DFT results

- C13H14BrNO3S [P-1]: r2SCAN+rVV10 shifted to the HSE06 gap long-wavelength index of refraction 1.76, ε∞ 3.10, RI at 589 nm 1.80, long-wavelength birefringence 0.284, refractive-index anisotropy at 589 nm 0.318, V-number 27
- SnThI6 [P-31c]: r2SCAN+rVV10 shifted to the HSE06 gap long-wavelength index of refraction 2.41, ε∞ 5.79, RI at 589 nm 2.69, long-wavelength birefringence 0.019, refractive-index anisotropy at 589 nm 0.051, photon energy at which the direct absorption coefficient reaches 1 μm⁻¹ 2.71 eV
- PuHgCl6 [C2/m]: r2SCAN+rVV10 shifted to the HSE06 gap long-wavelength index of refraction 2.00, ε∞ 4.02, RI at 589 nm 2.16, long-wavelength birefringence 0.141, refractive-index anisotropy at 589 nm 0.279, photon energy at which the direct absorption coefficient reaches 1 μm⁻¹ 2.25 eV
- CrLa4OSe6 [Pmn21]: r2SCAN shifted to the HSE06 gap long-wavelength index of refraction 2.62, ε∞ 6.88, RI at 589 nm 2.72, long-wavelength birefringence 0.046, refractive-index anisotropy at 589 nm 0.103, photon energy at which the direct absorption coefficient reaches 1 μm⁻¹ 1.86 eV